[r²SCAN] YCo₉Al₂ [P4/mbm, no. 127]: mean Bader basin volume (Y) = 13.9 Å³, mean Bader basin volume (Co) = 13.6 Å³, mean Bader basin volume (Al) = 7.7 Å³